{"compound": "Al2TiCl8", "space_group": "C2/c", "method": "r²SCAN+U+rVV10 shifted to the HSE06 gap", "refractive index nearly perpendicular to (100) at a wavelength of 589 nm": 1.71, "n_b(589 nm)": 1.74, "n (λ = 589 nm, E at 6° to c)": 1.75}